First-principles data

Q: What does LAK with a full core hole on r2SCAN geometries give for an O atom (neighbours Ga at 1.85 Å (which has 4 O), Zn at 2.01 Å (3 O), In at 2.06 Å (4 O)) in amorphous InGaZnO4 of low density (4.75 g/cm³) (defect-free, quenched sample 2, 1 eV broadening, energy scale calibrated to ZnO's measured peak) (remark: not checked against measurements; a learned potential made the glass)?
A: The cross section at the 1st of 2 maxima in the O K-edge NEXAFS spectrum is 0.68 Mb and the O K-edge absorption cross section at the 2nd of 2 peaks is 1.05 Mb.

Task: estimate the LAK with a full core hole on r2SCAN geometries result for an O atom (neighbours Zn at 1.93 Å (which has 5 O), In at 1.99 Å (5 O), In at 2.11 Å (6 O)) in amorphous In-Zn-O with In:Zn = 1:1 (quenched sample no. 3, free of defects, convolved with a 1 eV broadening function, energies calibrated on the observed peak of ZnO) (remark: not checked against measurements; a learned potential made the glass).
Answer: cross section at the 1st of 4 maxima in the O K-edge NEXAFS spectrum 0.75 Mb, O K-edge absorption cross section at the 2nd of 4 peaks 0.77 Mb, σ_peak (O K-edge XAS, peak 3 of 4) 0.55 Mb and O K-edge absorption cross section at the 4th of 4 peaks 0.40 Mb

Q: What does LAK with a full core hole on r2SCAN geometries give for an O atom (neighbours Ga at 1.81 Å (which has 4 O), In at 2.12 Å (5 O), In at 2.16 Å (5 O); 3.39 Å from the defect) at an O vacancy (charge 0; the missing O was bonded to 4 In; nearest metals In at 1.9 Å, In at 2.1 Å, In at 2.3 Å, In at 3.0 Å and Ga at 3.2 Å) in amorphous In-Ga-O with In:Ga = 3:1 (broadened by 1 eV, energy scale aligned to the experimental peak of ZnO) (remark: not checked against measurements; a learned potential made the glass; it may ionize in a larger cell)?
A: The cross section at the 1st of 2 maxima in the O K-edge NEXAFS spectrum is 1.03 Mb and the O K-edge absorption cross section at the 2nd of 2 peaks is 0.73 Mb.

Q: What does r2SCAN with a full core hole give for an O atom (neighbours In at 2.11 Å (which has 5 O), In at 2.14 Å (6 O), In at 2.18 Å (6 O), In at 2.31 Å (4 O); 2.59 Å from the defect) at an O vacancy (charge 0; the missing O was bonded to 4 In; nearest metals In at 1.9 Å, In at 2.0 Å, In at 2.6 Å, In at 2.6 Å and In at 3.6 Å) in amorphous InGaZnO_x (In/Ga/Zn molar ratio 3/1/1) (broadened by 1 eV, energy scale aligned to the experimental peak of ZnO) (remark: not checked against measurements; a learned potential made the glass)?
A: The cross section at the 1st of 4 maxima in the O K-edge NEXAFS spectrum is 1.06 Mb, the O K-edge absorption cross section at the 2nd of 4 peaks is 0.66 Mb, the σ_peak (O K-edge XAS, peak 3 of 4) is 0.73 Mb and the O K-edge absorption cross section at the 4th of 4 peaks is 0.39 Mb.

Q: What does r2SCAN with a full core hole give for an O atom (neighbours Zn at 1.88 Å (which has 4 O), Zn at 1.95 Å (4 O), In at 2.12 Å (5 O)) in amorphous In-Ga-Zn oxide (In:Ga:Zn = 1:3:2) (defect-free, quenched sample 2, 1 eV broadening, energy scale calibrated to ZnO's measured peak) (remark: not checked against measurements; a learned potential made the glass)?
A: The cross section at the 1st of 5 maxima in the O K-edge NEXAFS spectrum is 0.80 Mb, the O K-edge absorption cross section at the 2nd of 5 peaks is 0.62 Mb, the σ_peak (O K-edge XAS, peak 3 of 5) is 0.75 Mb, the O K-edge absorption cross section at the 4th of 5 peaks is 0.71 Mb and the O K-edge absorption cross section at the 5th of 5 peaks is 0.46 Mb.

Q: What does r2SCAN with a full core hole give for an O atom (neighbours In at 2.07 Å (which has 5 O), In at 2.13 Å (5 O), In at 2.15 Å (5 O), Zn at 2.20 Å (4 O)) in amorphous InGaZnO_x (In/Ga/Zn molar ratio 2/1/2) (quenched sample no. 3, free of defects, convolved with a 1 eV broadening function, energies calibrated on the observed peak of ZnO) (remark: not checked against measurements; a learned potential made the glass)?
A: The cross section at the 1st of 3 maxima in the O K-edge NEXAFS spectrum is 1.22 Mb, the O K-edge absorption cross section at the 2nd of 3 peaks is 0.68 Mb and the σ_peak (O K-edge XAS, peak 3 of 3) is 0.65 Mb.

Q: What does r2SCAN with half a core hole give for an O atom (neighbours Zn at 1.91 Å (which has 4 O), Zn at 2.06 Å (5 O), Zn at 2.08 Å (4 O), In at 2.15 Å (5 O)) in amorphous In-Zn oxide (In:Zn = 1:3) (defect-free, quenched sample 1, 1 eV broadening, energy scale calibrated to ZnO's measured peak) (remark: not checked against measurements; a learned potential made the glass)?
A: The cross section at the 1st of 4 maxima in the O K-edge NEXAFS spectrum is 0.87 Mb, the O K-edge absorption cross section at the 2nd of 4 peaks is 0.87 Mb, the σ_peak (O K-edge XAS, peak 3 of 4) is 0.91 Mb and the O K-edge absorption cross section at the 4th of 4 peaks is 0.88 Mb.

Task: estimate the r2SCAN with half a core hole result for an O atom (neighbours Zn at 1.94 Å (which has 4 O), Zn at 2.02 Å (4 O), Zn at 2.05 Å (4 O), In at 2.14 Å (6 O)) in amorphous InGaZnO_x (In/Ga/Zn molar ratio 1/1/2) (quenched sample no. 4, free of defects, convolved with a 1 eV broadening function, energies calibrated on the observed peak of ZnO) (remark: not checked against measurements; a learned potential made the glass).
Answer: cross section at the 1st of 3 maxima in the O K-edge NEXAFS spectrum 1.34 Mb, O K-edge absorption cross section at the 2nd of 3 peaks 0.85 Mb and σ_peak (O K-edge XAS, peak 3 of 3) 0.79 Mb

Q: What does LAK with a full core hole on r2SCAN geometries give for an O atom (neighbours Zn at 1.92 Å (which has 4 O), Ga at 1.96 Å (5 O), Zn at 1.96 Å (5 O), Zn at 2.24 Å (5 O)) in amorphous InGaZnO_x (In/Ga/Zn molar ratio 1/1/4) (quenched sample no. 1, free of defects, convolved with a 1 eV broadening function, energies calibrated on the observed peak of ZnO) (remark: not checked against measurements; a learned potential made the glass)?
A: The cross section at the 1st of 4 maxima in the O K-edge NEXAFS spectrum is 1.04 Mb, the O K-edge absorption cross section at the 2nd of 4 peaks is 0.57 Mb, the σ_peak (O K-edge XAS, peak 3 of 4) is 0.84 Mb and the O K-edge absorption cross section at the 4th of 4 peaks is 0.43 Mb.

Q: What does r2SCAN with a full core hole give for an O atom (neighbours Zn at 1.97 Å (which has 4 O), Zn at 2.03 Å (4 O), In at 2.14 Å (5 O), In at 2.19 Å (5 O)) in amorphous InGaZnO_x (In/Ga/Zn molar ratio 5/1/3) (quenched sample no. 3, free of defects, convolved with a 1 eV broadening function, energies calibrated on the observed peak of ZnO) (remark: not checked against measurements; a learned potential made the glass)?
A: The cross section at the 1st of 3 maxima in the O K-edge NEXAFS spectrum is 1.06 Mb, the O K-edge absorption cross section at the 2nd of 3 peaks is 0.71 Mb and the σ_peak (O K-edge XAS, peak 3 of 3) is 0.41 Mb.

Task: estimate the r2SCAN with half a core hole result for an O atom (of a hydroxyl; neighbours Zn at 1.97 Å (which has 4 O), Zn at 2.02 Å (4 O), In at 2.24 Å (6 O); H at 1.006 Å; 1.01 Å from the defect) at interstitial H (charge +1; as a hydroxyl; nearest metals Zn at 2.2 Å, Ga at 2.4 Å, Zn at 2.4 Å, In at 2.6 Å and In at 2.8 Å) in amorphous InGaZnO_x (In/Ga/Zn molar ratio 2/1/1) (broadened by 1 eV, energy scale aligned to the experimental peak of ZnO) (remark: not checked against measurements; a learned potential made the glass).
Answer: σ_abs at the only O K-edge peak 1.56 Mb

Q: What does r2SCAN with half a core hole give for an O atom (neighbours In at 2.03 Å (which has 5 O), In at 2.09 Å (5 O), In at 2.19 Å (6 O); 2.68 Å from the defect) at an O vacancy (charge +2; the missing O was bonded to 3 In and 1 Ga; nearest metals Ga at 2.1 Å, In at 2.5 Å, In at 2.5 Å, In at 2.6 Å and Zn at 2.8 Å) in amorphous InGaZnO_x (In/Ga/Zn molar ratio 4/1/1) (broadened by 1 eV, energy scale aligned to the experimental peak of ZnO) (remark: not checked against measurements; a learned potential made the glass)?
A: The cross section at the 1st of 2 maxima in the O K-edge NEXAFS spectrum is 0.73 Mb and the O K-edge absorption cross section at the 2nd of 2 peaks is 1.03 Mb.

Task: estimate the r2SCAN with a full core hole result for an O atom (neighbours Ga at 1.86 Å (which has 4 O), In at 2.06 Å (5 O), In at 2.17 Å (3 O); 3.22 Å from the defect) at an O vacancy (charge 0; the missing O was bonded to 3 In; nearest metals In at 1.4 Å, In at 2.1 Å, In at 2.2 Å, In at 3.2 Å and In at 3.6 Å) in amorphous InGaZnO_x (In/Ga/Zn molar ratio 10/1/1) (broadened by 1 eV, energy scale aligned to the experimental peak of ZnO) (remark: not checked against measurements; a learned potential made the glass).
Answer: cross section at the 1st of 3 maxima in the O K-edge NEXAFS spectrum 1.06 Mb, O K-edge absorption cross section at the 2nd of 3 peaks 0.67 Mb and σ_peak (O K-edge XAS, peak 3 of 3) 0.62 Mb

Q: What does r2SCAN with a full core hole give for an O atom (neighbours Zn at 2.00 Å (which has 4 O), In at 2.04 Å (4 O), Zn at 2.05 Å (4 O)) in amorphous InGaZnO_x (In/Ga/Zn molar ratio 5/1/6) (quenched sample no. 4, free of defects, convolved with a 1 eV broadening function, energies calibrated on the observed peak of ZnO) (remark: not checked against measurements; a learned potential made the glass)?
A: The cross section at the 1st of 3 maxima in the O K-edge NEXAFS spectrum is 1.03 Mb, the O K-edge absorption cross section at the 2nd of 3 peaks is 0.73 Mb and the σ_peak (O K-edge XAS, peak 3 of 3) is 0.45 Mb.

Task: estimate the LAK with a full core hole on r2SCAN geometries result for an O atom (neighbours Ga at 1.85 Å (which has 4 O), Ga at 1.94 Å (4 O), Ga at 1.99 Å (5 O)) in amorphous Ga2O3 (defect-free, quenched sample 3, 1 eV broadening, energy scale calibrated to ZnO's measured peak) (remark: not checked against measurements; a learned potential made the glass).
Answer: cross section at the 1st of 2 maxima in the O K-edge NEXAFS spectrum 1.41 Mb and O K-edge absorption cross section at the 2nd of 2 peaks 0.84 Mb

Task: estimate the LAK with a full core hole on r2SCAN geometries result for an O atom (neighbours In at 2.08 Å (which has 5 O), In at 2.08 Å (5 O), In at 2.30 Å (6 O)) in amorphous In2O3 (defect-free, quenched sample 3, 1 eV broadening, energy scale calibrated to ZnO's measured peak) (remark: not checked against measurements; a learned potential made the glass).
Answer: cross section at the 1st of 3 maxima in the O K-edge NEXAFS spectrum 0.75 Mb, O K-edge absorption cross section at the 2nd of 3 peaks 0.74 Mb and σ_peak (O K-edge XAS, peak 3 of 3) 0.32 Mb

Task: estimate the LAK with a full core hole on r2SCAN geometries result for an O atom (neighbours Ga at 1.83 Å (which has 5 O), Zn at 1.86 Å (4 O), Zn at 2.00 Å (5 O)) in amorphous InGaZnO_x (In/Ga/Zn molar ratio 1/2/1) (quenched sample no. 4, free of defects, convolved with a 1 eV broadening function, energies calibrated on the observed peak of ZnO) (remark: not checked against measurements; a learned potential made the glass).
Answer: cross section at the 1st of 2 maxima in the O K-edge NEXAFS spectrum 1.04 Mb and O K-edge absorption cross section at the 2nd of 2 peaks 0.52 Mb

Task: estimate the r2SCAN with a full core hole result for an O atom (neighbours Ga at 1.85 Å (which has 4 O), In at 2.19 Å (6 O), In at 2.28 Å (6 O), In at 2.36 Å (6 O)) in amorphous InGaZnO_x (In/Ga/Zn molar ratio 3/1/2) (quenched sample no. 3, free of defects, convolved with a 1 eV broadening function, energies calibrated on the observed peak of ZnO) (remark: not checked against measurements; a learned potential made the glass).
Answer: cross section at the 1st of 3 maxima in the O K-edge NEXAFS spectrum 1.24 Mb, O K-edge absorption cross section at the 2nd of 3 peaks 0.69 Mb and σ_peak (O K-edge XAS, peak 3 of 3) 0.76 Mb

Task: estimate the r2SCAN with half a core hole result for an O atom (neighbours Ga at 1.85 Å (which has 5 O), In at 2.01 Å (5 O), In at 2.25 Å (6 O)) in amorphous In-Ga-O with In:Ga = 1:1 (quenched sample no. 1, free of defects, convolved with a 1 eV broadening function, energies calibrated on the observed peak of ZnO) (remark: not checked against measurements; a learned potential made the glass).
Answer: cross section at the 1st of 4 maxima in the O K-edge NEXAFS spectrum 1.14 Mb, O K-edge absorption cross section at the 2nd of 4 peaks 0.83 Mb, σ_peak (O K-edge XAS, peak 3 of 4) 0.74 Mb and O K-edge absorption cross section at the 4th of 4 peaks 0.43 Mb